Calculated properties

Crystal & Symmetry & Method & Mean distance from the Se site to its 3 nearest neighbours [Å] \\
\hline
SiSe$_{2}$ & C2/m & PBEsol & 2.474 \\
Al4Te3Se3 & Cm & HSE06 & 2.441 \\
V$_{2}$FeTeSe$_{5}$ & Cm & rVV10 & 2.536 \\